Simulation summary

NiZn2In (space group Cmcm) / r²SCAN / bulk modulus 88 GPa